crystal & functional & remark & work of separation per unit area [J/m^2] \\
\hline
body-centered cubic Ag$_3$PO$_4$(100) covered by rock-salt NbN(100) & r2SCAN+rVV10 & this method failed a lab check: work of separation & 2.06 \\